## SiO2(101) (α-cristobalite, 4.9 F nm⁻²), surface O atom (bonded to 2 Si; 2.5 Å below the surface's top heavy atom; one of 16 alike)
r2SCAN on r2SCAN+rVV10 geometries results
net Bader charge of the oxygen atom in the ground state: -1.62 e
O Bader charge (core-hole state, incl. hole charge): -0.90 e
range of initial-state O 1s core-level shifts among like atoms (max − min): 0.07 eV